Q: What does r2SCAN give for Br1 I1 K1 Rb1 in #123 (biaxial ε∥ = +1.2%, (001) plane)?
A: The conduction-band effective mass is 0.38 m₀.

Q: What does PET-OMAD-S+D3(BJ) (machine-learned potential) give for CdZnSe2 in P3m1?
A: The mean atomic volume is 24 Å^3/atom.

Task: estimate the r2SCAN result for Ag6 In1 Si1 in #123 (biaxial ε∥ = +1.5%, (001) plane).
Answer: calculated E_gap 0.0 eV

Q: What does HSE06@PBE give for Mo1 Se1 Te1 in #156 (applied [11-20]–[0001] shear of +1.5%)?
A: The calculated E_gap is 0.6 eV.

Task: estimate the GFN1-xTB (tight binding) result for Ga5 P4 Sb1 in #82.
Answer: lowest optical phonon frequency at Γ (imaginary shown as negative) 74.07 cm⁻¹

Q: What does PBEsol give for Sn2Si in P3m1 (remark: doubtful)?
A: The elastic stiffness coefficient c44 is 26.19 GPa, the Poisson's ratio νH in the Hill approximation is 0.341, the hardness (Vickers, empirical estimate) is 2.572 GPa, the polycrystalline longitudinal sound velocity is 3.847 km/s, the transverse sound velocity vt of the polycrystalline aggregate is 1.888 km/s and the θD from the mean sound velocity is 201.5 K.

Task: estimate the GW (G₀W₀@PBE) result for Al1 Ga1 N2 in #156 (P3m1-type order, 17% pairs of dissimilar atoms).
Answer: calculated E_gap 4.0 eV

Q: What does PBEsol give for YSc2InN4 in I-4m2?
A: The lowest optical phonon frequency at Γ (imaginary shown as negative) is 138.0 cm⁻¹.

Q: What does PBE give for Se3 W1 in #74?
A: The electronic DOS in a window of about ±0.2 eV centered on the Fermi energy is 0.542 states/eV per atom.

Q: What does MACE-MPA-0 (machine-learned potential) give for Ge1 In2 Mg1 O6 in #187?
A: The mean atomic volume is 12 Å^3/atom.

Q: What does PW91 give for Al1 As1 B1 Sb1 in #160 (biaxial ε∥ = +0.75%, (0001) plane)?
A: The electronic DOS in a window of about ±0.2 eV centered on the Fermi energy is 0.146 states/eV per atom.

Q: What does PBEsol give for MgCdZn2Se4 in Cm?
A: The formation enthalpy is -0.8 eV per atom.